Simulation summary

- TaCl₅ on amorphous Al₂O₃ (7.2 F per nm²), associative (non-dissociative) adsorption at 0.90 nm⁻²: r2SCAN+rVV10 (remark: one small patch, and a learned potential made the glass; the surface is metastable, as it has a lower form; a bond of the surface opens) length of the shortest adsorbate-to-surface Cl-Al bond 2.19 Å, length of the shortest adsorbate-to-surface Ta-O bond 1.86 Å, largest change in d(Ta–Cl) from the free to the adsorbed molecule 0.404 Å